| Formula | System | Theory | Remark | Result |
|---|---|---|---|---|
| an isolated pair of neutral Cr and Co atoms | lowest electronic state found, relative to the separate atoms | scalar-relativistic PBE0 | not checked against measurements | interatomic potential at 1.1 Å 32.63 eV; interatomic potential at 1.2 Å 18.53 eV; interatomic potential at 1.3 Å 10.76 eV; interatomic potential at 1.4 Å 6.588 eV; interatomic potential at 1.5 Å 4.072 eV; interatomic potential at 1.6 Å 2.689 eV |
| WSi2 | [1-11] step on the (110) surface, C11b structure, unreconstructed, one layer high, from the vicinal (2 1 -1) surface with terraces 5.9 Å wide, third lowest-energy edge termination in PBEsol at midway chemical potentials, whose least coordinated atom is W with 5 neighbours, with 1 fewer Si atom per period than the crystal and its terraces would have | r2SCAN+rVV10 on rescaled PBEsol geometries | this method missed its lab check | step-edge formation energy per repeat (Δμ at the centre of the window between the elemental limits) 1897 meV; step line energy at the midpoint of the chemical potential range bounded by the pure elements 420.5 meV/Å; formation energy per step period at the chemical potential of elemental tungsten 1650 meV; formation energy per step period at the chemical potential of elemental silicon 2144 meV |
| gaseous HfCp(NH2)⁻ | doublet, anion of: amido(cyclopentadienyl)hafnium | ωB97X-D3(BJ) | - | Hirshfeld charge on Hf -0.09 e; net Hirshfeld charge on the C₅H₅ ligand -0.55 e; net charge on the amido ligand from Hirshfeld population analysis -0.36 e; unpaired spin population on hafnium from Hirshfeld analysis 0.79; Hirshfeld ρ_spin(Cp) 0.23; Hirshfeld spin population on the NH2 ligand -0.01 |
| zinc-blende-type GaN alloyed with Er at a cation fraction of 4.17% | stress-free, Ga46Er2N48 SQS supercell, one configuration | HSE06 on r2SCAN+rVV10 geometries | not checked against measurements; 4f levels left out | VBM relative to wurtzite, aligned at the anions 0.01 eV; ΔEc relative to wurtzite (anion-aligned) -0.18 eV |